Ta2SiGe3 (C2) by r2SCAN => average volume per atom 15.8 Å³/atom
mercury(I) sulfate (Hg<sub>2</sub>SO<sub>4</sub>) (P2/c, monoclinic), +2.4% biaxial strain parallel to (001) by MACE-MPA-0+D3(BJ) (machine-learned potential) => ΔE vs. the undeformed cell 3.363 meV/atom, ⟨σ<sub>∥</sub>⟩ (tension positive) 1.346 GPa
VCsCl<sub>6</sub> (F-43m, cubic) by PBEsol => formation energy -1.34 eV per atom
neptunium dihydride (NpH<sub>2</sub>) (Fm-3m, cubic) by HSE06 (remark: not the ground state) => calculated VBM–CBM gap 0.00 eV
PbSrH<sub>2</sub>O<sub>2</sub>ClBr (P3m1, trigonal) by PBEsol => average volume per atom 18.9 Å³/atom
Eu2Mn6Co8Ga3 (R-3m) by PBE+U => unit-cell edge length a 8.644 angstrom, lattice parameter c 12.74 angstrom
Zr<sub>3</sub>GeO<sub>8</sub> (I-42m, tetragonal) by HSE06 => average electron effective mass 1.23 m_0
Co<sub>2</sub>PbF<sub>6</sub> (P-31m, trigonal) by WC (remark: doubtful: the gap is so narrow that the bands may be inverted) => direction-averaged hole mass m<sub>h</sub> (harmonic mean) 4.008 m_0
ordered Si<sub>0.3</sub>Ge<sub>0.7</sub> (I-4m2, tetragonal) by PBEsol => calculated VBM–CBM gap 0.25 eV
Ta<sub>2</sub>HfC (Cmmm, orthorhombic), uniaxially strained by +2% along [100] by SG4 => average volume per atom 15.9 Å³/atom
Hf3TiBi2As2 (P3m1) by PET-OMAD-S (machine-learned potential) => single-crystal elastic constant C44 97.20 GPa, VRH Poisson's ratio 0.279, longitudinal sound velocity v<sub>l</sub> (polycrystalline) 4.004 km/s, transverse wave speed c<sub>T</sub> in a polycrystalline solid 2.219 km/s, Debye temperature derived from elastic moduli 265.6 K
CdMnTi<sub>2</sub>C (P4/mmm, tetragonal) by SevenNet-l3i5 (machine-learned potential) => formation energy -0.29 eV per atom
GaB<sub>3</sub>N<sub>2</sub>As<sub>2</sub> (Pmm2, orthorhombic) by GW (G₀W₀@r2SCAN) => calculated VBM–CBM gap 0.36 eV
cesium hexafluoromanganate(IV) (Cs<sub>2</sub>MnF<sub>6</sub>) (P-3m1, trigonal), (0001) in-plane biaxial strain of +2%, no out-of-plane cell relaxation by B1WC => total magnetic moment per atom 0.33 μB/atom
RuB (P-6m2), -0.8% uniaxial strain along [11-20] by optB88-vdW => calculated VBM–CBM gap 0.00 eV
MoWS<sub>3</sub>Se, free-standing 2D crystal, in-plane uniaxial ε = +2%, ⊥ shortest lattice translation, other dimensions kept constant by mTASK => direction-averaged hole mass m<sub>h</sub> (harmonic mean) 1.837 m_0
γ-trititanium pentoxide, +1.5% shear deformation between [010] and [100] by GFN1-xTB (tight binding) (remark: doubtful: the average over energy may be far from the value at the Fermi level itself, and can even change the other way) => density of states within about 0.4 eV of the Fermi energy 1.382 states/eV per atom
Ni<sub>2</sub>PtMnW<sub>2</sub> (P4mm, tetragonal), (100) in-plane biaxial strain of +1.6%, no out-of-plane cell relaxation by PET-OMat-S (machine-learned potential) => ΔE vs. the undeformed cell 4.128 meV/atom, ⟨σ<sub>∥</sub>⟩ (tension positive) 3.589 GPa
Cd5SSeTe3 (R3m) by PET-MAD-S 1.6 (machine-learned potential) => compression modulus 42 GPa
SnAgU (P6<sub>3</sub>/mmc, hexagonal) by SevenNet-l3i5 (machine-learned potential) => compression modulus 70 GPa
C3H5N9 (P-1), at 1.5 GPa by rVV10 => calculated VBM–CBM gap 2.94 eV
inverse perovskite InSc<sub>3</sub>N, pressurized to 3 GPa by PBEsol => density of states within about 0.2 eV of the Fermi energy 0.445 states/eV per atom
ordered Sn<sub>0.4</sub>Ge<sub>0.3</sub>Si<sub>0.3</sub> (Imm2, orthorhombic), (001) in-plane biaxial strain of -4.5%, no out-of-plane cell relaxation by PET-OMat-S (machine-learned potential) => ΔE vs. the undeformed cell 45.75 meV/atom, ⟨σ<sub>∥</sub>⟩ (tension positive) -6.553 GPa
Ba<sub>3</sub>As<sub>2</sub>Bi (P-62m, hexagonal) by PET-OMat-S+D3(BJ) (machine-learned potential) => G<sub>Hill</sub> 13.70 GPa, E<sub>VRH</sub> 35.80 GPa, single-crystal elastic constant C11 50.77 GPa, single-crystal elastic constant C12 29.56 GPa, single-crystal elastic constant C13 14.12 GPa, single-crystal elastic constant C33 60.76 GPa